Calculated properties

We ran MACE-MPA-0 (machine-learned potential) on Ga$_2$Mn$_2$Y [I4/mmm, #139] (remark: not the ground state) and found that its E$_{form}$ is -0.34 eV per atom.